First-principles data

Compound & Space group & System & Method & Remark & Surface energy [J m⁻²] \\
\hline
Ca$_2$Rh & Fm-3m, #225 & (111)-oriented surface, 11.8 Å thin film & DFT (PBEsol) & - & 0.60 \\
Ru2Co2NiAl5 & Amm2 & (010) surface, 6.1 Å film & DFT (r2SCAN) & - & 2.35 \\
SnSeTe & Pnma, #62 & (010)-oriented surface, 6.0 Å thin film & rev-vdW-DF2 & doubtful: it includes the strain energy of another functional's geometry & 0.40 \\
Ca$_3$Co$_4$Ga$_2$ & C2/m, #12 & (110)-oriented surface, 7.6 Å thin film & PET-OMat-S (machine-learned potential) & - & 1.13 \\